First-principles data

Ba2Sr6Ca in C2/m, (100) surface, 12.6 Å film; HSE (remark: doubtful); D(E) averaged from about 0.2 eV below to about 0.2 eV above E$_{F}$: 1.259 states/eV per atom